Simulation summary

[r²SCAN] Ca3In4Mg (110) (space group P4/mmm), 13.1 Å thick film (remark: doubtful: the cell's symmetry or starting geometry may have kept it from a lower structure): D(E) averaged from about 0.2 eV below to about 0.2 eV above EF = 0.381 states/eV per atom
[vdW-DF2] LaSiZn3 (100) (space group I4mm), 8.3 Å thick film: D(E) averaged from about 0.2 eV below to about 0.2 eV above EF = 0.620 states/eV per atom
[r²SCAN+SOC] Al2Ta3 (100) (space group P4/mbm), 10.4 Å thick film: D(E) averaged from about 0.2 eV below to about 0.2 eV above EF = 0.648 states/eV per atom
[HSE06] AlCuGa2Sr (100) (space group I-4m2), 6.3 Å thick film (remark: doubtful): D(E) averaged from about 0.2 eV below to about 0.2 eV above EF = 0.381 states/eV per atom
[HSE06] MgNi2Zr (110) (space group Fm-3m), 4.4 Å thick film: D(E) averaged from about 0.2 eV below to about 0.2 eV above EF = 0.498 states/eV per atom
[HSE06] Ag2GaS3 (010) (space group Cc), 12.0 Å thick film: D(E) averaged from about 0.2 eV below to about 0.2 eV above EF = 0.519 states/eV per atom
[optB88-vdW] Ru3W (100) (space group I4/mmm), 5.7 Å thick film (remark: doubtful): D(E) averaged from about 0.2 eV below to about 0.2 eV above EF = 1.202 states/eV per atom
[r²SCAN] Ag3Mg2O6Pt, (010) thin film, ~14 Å slab cut parallel to {11-20} of the hexagonal parent structure, with Ca occupying the outermost Mg sites: D(E) averaged from about 0.2 eV below to about 0.2 eV above EF = 0.548 states/eV per atom